First-principles data

r²SCAN run on Pt2CuAl (space group I4/mmm), (112) surface (remark: on (112), C next to Pt, O to Al, Cu and Pt) finished: energy of CO2's fragments side by side in r2SCAN = -0.36 eV
r²SCAN run on Pd5B (space group #14), (010) slab (remark: on (010), C next to Pd, O to B and Pd) finished: energy of CO2's fragments side by side in r2SCAN = -0.65 eV
r²SCAN run on Pd6B (space group #31), (001) slab (remark: on the B side of (001), C next to Pd, O to B and Pd) finished: energy of CO2's fragments side by side in r2SCAN = -0.31 eV
r²SCAN run on KY2Bi20Cu12O24Se10 (space group P4mm), (001) surface (remark: on the K side of (001), C next to Cu, O to Cu and K) finished: energy of CO2's fragments side by side in r2SCAN = -0.33 eV